{"compound": "cubic tungsten", "space_group": "Pm-3n", "system": "O hopping between interstitial positions", "method": "r2SCAN + harmonic transition-state theory", "remark": "this method missed its lab check on diffusivities", "log10 of the diffusivity in m²/s (100 °C)": -22.5, "log10 of the diffusivity in m²/s (400 °C)": -15.3, "log10 of the diffusivity in m²/s (800 °C)": -12.0, "activation energy of diffusion (Arrhenius slope at 400 °C) [eV]": 1.19, "log10 of the diffusion prefactor D0 in m²/s (400 °C)": -6.4}
{"compound": "Ru", "space_group": "P63/mmc", "system": "Cl migration by the interstitial mechanism, in the fastest direction, nearly isotropic", "method": "r2SCAN+rVV10 + harmonic transition-state theory on rescaled r2SCAN geometries and vibrations", "remark": "not checked against measurements; the small cell strains the interstitial, raising its energy; the small cell strains the saddle, raising its energy; most of the impurity would be trapped at vacancies, so a measured diffusivity would be lower", "log10 of the diffusivity in m²/s (100 °C)": -18.6, "log10 of the diffusivity in m²/s (400 °C)": -13.1, "log10 of the diffusivity in m²/s (800 °C)": -10.7, "activation energy of diffusion (Arrhenius slope at 400 °C) [eV]": 0.89, "log10 of the diffusion prefactor D0 in m²/s (400 °C)": -6.5}
{"compound": "CuAl2", "space_group": "I4/mcm", "system": "B migration by the interstitial mechanism, in the fastest direction, along [001]", "method": "r2SCAN+rVV10 + harmonic transition-state theory on rescaled r2SCAN geometries and vibrations", "remark": "not checked against measurements", "log10 of the diffusivity in m²/s (100 °C)": -10.9, "log10 of the diffusivity in m²/s (400 °C)": -9.1, "log10 of the diffusivity in m²/s (800 °C)": -8.2, "activation energy of diffusion (Arrhenius slope at 400 °C) [eV]": 0.30, "log10 of the diffusion prefactor D0 in m²/s (400 °C)": -6.8}
{"compound": "RuAl", "space_group": "Pm-3m", "system": "O migration by the interstitial mechanism", "method": "RPBE + harmonic transition-state theory on rescaled r2SCAN geometries and vibrations", "remark": "not checked against measurements", "log10 of the diffusivity in m²/s (100 °C)": -24.7, "log10 of the diffusivity in m²/s (400 °C)": -16.5, "log10 of the diffusivity in m²/s (800 °C)": -12.6, "activation energy of diffusion (Arrhenius slope at 400 °C) [eV]": 1.37, "log10 of the diffusion prefactor D0 in m²/s (400 °C)": -6.2}